Relaxed structures from a DFT study of acetic acid adsorbed on graphite(0001)

They can include metastable forms and reference structures, such as a clean host or a free molecule. Learned potentials proposed many of the starting structures, and made any amorphous part.

A slab (C152H4O2), relaxed in r2SCAN+rVV10 with the first 100 atoms held:
158
Lattice="12.2736 0 0 -6.1368 10.6293 0 0 0 28" pbc="T T F"
C 0 0 5
C 2.455 0 5
C 4.909 0 5
C 7.364 0 5
C 9.819 0 5
C 0 1.417 5
C 2.455 1.417 5
C 4.909 1.417 5
C 7.364 1.417 5
C 9.819 1.417 5
C -1.227 2.126 5
C 1.227 2.126 5
C 3.682 2.126 5
C 6.137 2.126 5
C 8.591 2.126 5
C -1.227 3.543 5
C 1.227 3.543 5
C 3.682 3.543 5
C 6.137 3.543 5
C 8.591 3.543 5
C -2.455 4.252 5
C 0 4.252 5
C 2.455 4.252 5
C 4.909 4.252 5
C 7.364 4.252 5
C -2.455 5.669 5
C 0 5.669 5
C 2.455 5.669 5
C 4.909 5.669 5
C 7.364 5.669 5
C -3.682 6.378 5
C -1.227 6.378 5
C 1.227 6.378 5
C 3.682 6.378 5
C 6.137 6.378 5
C -3.682 7.795 5
C -1.227 7.795 5
C 1.227 7.795 5
C 3.682 7.795 5
C 6.137 7.795 5
C -4.909 8.503 5
C -2.455 8.503 5
C 0 8.503 5
C 2.455 8.503 5
C 4.909 8.503 5
C -4.909 9.921 5
C -2.455 9.921 5
C 0 9.921 5
C 2.455 9.921 5
C 4.909 9.921 5
C 0 0 8.342
C 2.455 0 8.342
C 4.909 0 8.342
C 7.364 0 8.342
C 9.819 0 8.342
C 1.227 0.709 8.342
C 3.682 0.709 8.342
C 6.137 0.709 8.342
C 8.591 0.709 8.342
C 11.046 0.709 8.342
C -1.227 2.126 8.342
C 1.227 2.126 8.342
C 3.682 2.126 8.342
C 6.137 2.126 8.342
C 8.591 2.126 8.342
C 0 2.834 8.342
C 2.455 2.834 8.342
C 4.909 2.834 8.342
C 7.364 2.834 8.342
C 9.819 2.834 8.342
C -2.455 4.252 8.342
C 0 4.252 8.342
C 2.455 4.252 8.342
C 4.909 4.252 8.342
C 7.364 4.252 8.342
C -1.227 4.96 8.342
C 1.227 4.96 8.342
C 3.682 4.96 8.342
C 6.137 4.96 8.342
C 8.591 4.96 8.342
C -3.682 6.378 8.342
C -1.227 6.378 8.342
C 1.227 6.378 8.342
C 3.682 6.378 8.342
C 6.137 6.378 8.342
C -2.455 7.086 8.342
C 0 7.086 8.342
C 2.455 7.086 8.342
C 4.909 7.086 8.342
C 7.364 7.086 8.342
C -4.909 8.503 8.342
C -2.455 8.503 8.342
C 0 8.503 8.342
C 2.455 8.503 8.342
C 4.909 8.503 8.342
C -3.682 9.212 8.342
C -1.227 9.212 8.342
C 1.227 9.212 8.342
C 3.682 9.212 8.342
C 6.137 9.212 8.342
C 0.077 1.374 11.711
C 2.532 1.374 11.712
C 4.987 1.374 11.711
C 7.443 1.374 11.706
C 9.897 1.374 11.707
C -1.15 2.083 11.708
C 1.305 2.083 11.712
C 3.76 2.083 11.712
C 6.215 2.082 11.706
C 8.67 2.083 11.701
C -1.15 3.5 11.705
C 1.305 3.5 11.713
C 3.76 3.5 11.711
C 6.215 3.5 11.698
C 8.67 3.5 11.69
C -2.377 4.208 11.695
C 0.077 4.208 11.71
C 2.532 4.208 11.713
C 4.987 4.209 11.704
C 7.443 4.208 11.685
C -2.377 5.624 11.696
C 0.077 5.625 11.711
C 2.532 5.626 11.712
C 4.987 5.626 11.702
C 7.442 5.625 11.685
C -3.604 6.333 11.69
C -1.15 6.333 11.706
C 1.305 6.334 11.713
C 3.76 6.334 11.709
C 6.215 6.333 11.694
C -3.604 7.751 11.696
C -1.15 7.751 11.709
C 1.305 7.751 11.713
C 3.76 7.751 11.709
C 6.214 7.751 11.699
C -4.832 8.46 11.699
C -2.377 8.46 11.705
C 0.078 8.46 11.712
C 2.532 8.46 11.712
C 4.987 8.46 11.707
C -4.832 9.877 11.707
C -2.377 9.877 11.71
C 0.078 9.877 11.712
C 2.533 9.877 11.711
C 4.987 9.877 11.709
C -6.059 10.586 11.709
C -3.604 10.586 11.71
C -1.15 10.586 11.712
C 1.305 10.586 11.711
C 3.76 10.586 11.71
H 7.241 7.279 14.413
H 6.506 3.914 14.684
O 8.708 4.484 14.715
O 6.5 4.871 14.835
C 7.797 5.261 14.851
H -3.326 7.046 14.899
C 7.921 6.736 15.07
H 7.633 6.967 16.097

A slab (C152H4O2), relaxed in r2SCAN+rVV10 with the first 100 atoms held:
158
Lattice="12.2736 0 0 -6.1368 10.6293 0 0 0 28" pbc="T T F"
C 0 0 5
C 2.455 0 5
C 4.909 0 5
C 7.364 0 5
C 9.819 0 5
C 0 1.417 5
C 2.455 1.417 5
C 4.909 1.417 5
C 7.364 1.417 5
C 9.819 1.417 5
C -1.227 2.126 5
C 1.227 2.126 5
C 3.682 2.126 5
C 6.137 2.126 5
C 8.591 2.126 5
C -1.227 3.543 5
C 1.227 3.543 5
C 3.682 3.543 5
C 6.137 3.543 5
C 8.591 3.543 5
C -2.455 4.252 5
C 0 4.252 5
C 2.455 4.252 5
C 4.909 4.252 5
C 7.364 4.252 5
C -2.455 5.669 5
C 0 5.669 5
C 2.455 5.669 5
C 4.909 5.669 5
C 7.364 5.669 5
C -3.682 6.378 5
C -1.227 6.378 5
C 1.227 6.378 5
C 3.682 6.378 5
C 6.137 6.378 5
C -3.682 7.795 5
C -1.227 7.795 5
C 1.227 7.795 5
C 3.682 7.795 5
C 6.137 7.795 5
C -4.909 8.503 5
C -2.455 8.503 5
C 0 8.503 5
C 2.455 8.503 5
C 4.909 8.503 5
C -4.909 9.921 5
C -2.455 9.921 5
C 0 9.921 5
C 2.455 9.921 5
C 4.909 9.921 5
C 0 0 8.342
C 2.455 0 8.342
C 4.909 0 8.342
C 7.364 0 8.342
C 9.819 0 8.342
C 1.227 0.709 8.342
C 3.682 0.709 8.342
C 6.137 0.709 8.342
C 8.591 0.709 8.342
C 11.046 0.709 8.342
C -1.227 2.126 8.342
C 1.227 2.126 8.342
C 3.682 2.126 8.342
C 6.137 2.126 8.342
C 8.591 2.126 8.342
C 0 2.834 8.342
C 2.455 2.834 8.342
C 4.909 2.834 8.342
C 7.364 2.834 8.342
C 9.819 2.834 8.342
C -2.455 4.252 8.342
C 0 4.252 8.342
C 2.455 4.252 8.342
C 4.909 4.252 8.342
C 7.364 4.252 8.342
C -1.227 4.96 8.342
C 1.227 4.96 8.342
C 3.682 4.96 8.342
C 6.137 4.96 8.342
C 8.591 4.96 8.342
C -3.682 6.378 8.342
C -1.227 6.378 8.342
C 1.227 6.378 8.342
C 3.682 6.378 8.342
C 6.137 6.378 8.342
C -2.455 7.086 8.342
C 0 7.086 8.342
C 2.455 7.086 8.342
C 4.909 7.086 8.342
C 7.364 7.086 8.342
C -4.909 8.503 8.342
C -2.455 8.503 8.342
C 0 8.503 8.342
C 2.455 8.503 8.342
C 4.909 8.503 8.342
C -3.682 9.212 8.342
C -1.227 9.212 8.342
C 1.227 9.212 8.342
C 3.682 9.212 8.342
C 6.137 9.212 8.342
C 0.04 0.053 11.703
C 2.493 0.054 11.696
C 4.948 0.053 11.713
C 7.403 0.054 11.72
C 9.858 0.054 11.716
C 0.039 1.47 11.696
C 2.493 1.47 11.691
C 4.948 1.471 11.714
C 7.403 1.471 11.72
C 9.858 1.471 11.713
C -1.188 2.179 11.703
C 1.267 2.179 11.691
C 3.72 2.179 11.705
C 6.176 2.18 11.719
C 8.63 2.18 11.717
C -1.188 3.597 11.707
C 1.267 3.597 11.7
C 3.72 3.597 11.711
C 6.176 3.597 11.719
C 8.63 3.597 11.717
C -2.416 4.306 11.715
C 0.039 4.306 11.707
C 2.494 4.306 11.709
C 4.948 4.306 11.718
C 7.403 4.306 11.719
C -2.416 5.723 11.717
C 0.039 5.723 11.715
C 2.494 5.723 11.716
C 4.948 5.723 11.72
C 7.403 5.723 11.719
C -3.643 6.432 11.718
C -1.189 6.432 11.717
C 1.266 6.432 11.717
C 3.721 6.432 11.719
C 6.176 6.432 11.72
C -3.643 7.849 11.715
C -1.189 7.849 11.718
C 1.266 7.849 11.72
C 3.721 7.849 11.72
C 6.176 7.849 11.717
C -4.87 8.558 11.712
C -2.416 8.558 11.714
C 0.039 8.557 11.719
C 2.494 8.557 11.72
C 4.949 8.557 11.718
C -4.87 9.975 11.701
C -2.417 9.975 11.708
C 0.039 9.975 11.719
C 2.494 9.975 11.72
C 4.949 9.975 11.713
H -0.115 3.143 14.446
O 1.676 0.527 14.73
H 3.198 2.217 14.698
O 2.35 2.665 14.84
H -0.711 1.506 14.863
C 1.405 1.694 14.858
C 0.038 2.264 15.072
H -0.052 2.585 16.113

A slab (C152H4O2), relaxed in r2SCAN+rVV10 with the first 100 atoms held:
158
Lattice="12.2736 0 0 -6.1368 10.6293 0 0 0 28" pbc="T T F"
C 0 0 5
C 2.455 0 5
C 4.909 0 5
C 7.364 0 5
C 9.819 0 5
C 0 1.417 5
C 2.455 1.417 5
C 4.909 1.417 5
C 7.364 1.417 5
C 9.819 1.417 5
C -1.227 2.126 5
C 1.227 2.126 5
C 3.682 2.126 5
C 6.137 2.126 5
C 8.591 2.126 5
C -1.227 3.543 5
C 1.227 3.543 5
C 3.682 3.543 5
C 6.137 3.543 5
C 8.591 3.543 5
C -2.455 4.252 5
C 0 4.252 5
C 2.455 4.252 5
C 4.909 4.252 5
C 7.364 4.252 5
C -2.455 5.669 5
C 0 5.669 5
C 2.455 5.669 5
C 4.909 5.669 5
C 7.364 5.669 5
C -3.682 6.378 5
C -1.227 6.378 5
C 1.227 6.378 5
C 3.682 6.378 5
C 6.137 6.378 5
C -3.682 7.795 5
C -1.227 7.795 5
C 1.227 7.795 5
C 3.682 7.795 5
C 6.137 7.795 5
C -4.909 8.503 5
C -2.455 8.503 5
C 0 8.503 5
C 2.455 8.503 5
C 4.909 8.503 5
C -4.909 9.921 5
C -2.455 9.921 5
C 0 9.921 5
C 2.455 9.921 5
C 4.909 9.921 5
C 0 0 8.342
C 2.455 0 8.342
C 4.909 0 8.342
C 7.364 0 8.342
C 9.819 0 8.342
C 1.227 0.709 8.342
C 3.682 0.709 8.342
C 6.137 0.709 8.342
C 8.591 0.709 8.342
C 11.046 0.709 8.342
C -1.227 2.126 8.342
C 1.227 2.126 8.342
C 3.682 2.126 8.342
C 6.137 2.126 8.342
C 8.591 2.126 8.342
C 0 2.834 8.342
C 2.455 2.834 8.342
C 4.909 2.834 8.342
C 7.364 2.834 8.342
C 9.819 2.834 8.342
C -2.455 4.252 8.342
C 0 4.252 8.342
C 2.455 4.252 8.342
C 4.909 4.252 8.342
C 7.364 4.252 8.342
C -1.227 4.96 8.342
C 1.227 4.96 8.342
C 3.682 4.96 8.342
C 6.137 4.96 8.342
C 8.591 4.96 8.342
C -3.682 6.378 8.342
C -1.227 6.378 8.342
C 1.227 6.378 8.342
C 3.682 6.378 8.342
C 6.137 6.378 8.342
C -2.455 7.086 8.342
C 0 7.086 8.342
C 2.455 7.086 8.342
C 4.909 7.086 8.342
C 7.364 7.086 8.342
C -4.909 8.503 8.342
C -2.455 8.503 8.342
C 0 8.503 8.342
C 2.455 8.503 8.342
C 4.909 8.503 8.342
C -3.682 9.212 8.342
C -1.227 9.212 8.342
C 1.227 9.212 8.342
C 3.682 9.212 8.342
C 6.137 9.212 8.342
C 0.067 0.115 11.719
C 2.521 0.115 11.719
C 4.976 0.115 11.719
C 7.431 0.116 11.718
C 9.886 0.115 11.717
C 0.067 1.533 11.72
C 2.521 1.533 11.718
C 4.976 1.533 11.717
C 7.431 1.533 11.72
C 9.886 1.533 11.72
C -1.161 2.241 11.72
C 1.294 2.241 11.717
C 3.748 2.242 11.715
C 6.203 2.241 11.717
C 8.658 2.242 11.72
C -1.161 3.659 11.719
C 1.294 3.659 11.713
C 3.748 3.659 11.707
C 6.204 3.659 11.712
C 8.658 3.659 11.718
C -2.388 4.367 11.718
C 0.067 4.367 11.715
C 2.521 4.367 11.704
C 4.976 4.368 11.702
C 7.431 4.368 11.713
C -2.389 5.785 11.717
C 0.066 5.784 11.712
C 2.522 5.784 11.696
C 4.977 5.785 11.69
C 7.43 5.785 11.708
C -3.616 6.493 11.714
C -1.161 6.493 11.716
C 1.294 6.493 11.704
C 3.749 6.493 11.689
C 6.203 6.494 11.697
C -3.616 7.91 11.716
C -1.161 7.91 11.716
C 1.294 7.911 11.706
C 3.749 7.91 11.697
C 6.203 7.91 11.704
C -4.844 8.618 11.714
C -2.389 8.619 11.718
C 0.066 8.619 11.714
C 2.522 8.619 11.704
C 4.977 8.618 11.705
C -4.843 10.036 11.718
C -2.389 10.036 11.719
C 0.066 10.036 11.717
C 2.521 10.036 11.714
C 4.976 10.036 11.715
H 2.161 7.089 14.457
H 4.652 4.719 14.673
O 5.331 6.895 14.741
O 3.836 5.221 14.818
C 4.188 6.528 14.856
H 3.265 8.441 14.865
C 2.999 7.409 15.077
H 2.685 7.323 16.12
